Calculated properties

Within r2SCAN, CsGdO$_{2}$ (P6$_{3}$/mmc, hexagonal) is found to have a maximum on-site magnetic moment of 6.87 Bohr magnetons, a μ_0M_s of 0.00 T and an energetic preference for ferromagnetism over the lowest-lying alternative ordering of -4 meV per magnetic atom.